With PBE, we obtain for NbSiC2 [P6_3mc] an electronic density of states near the Fermi level (within about 0.4 eV) of 0.406 states/eV per atom.
Calculations on the P_Br defect in a sheet of ordered YCI0.5Br0.5 (1 of 4 replaced) with vdW-DF2 yield an electronic density of states near the Fermi level (within about 0.4 eV) of 0.286 states/eV per atom.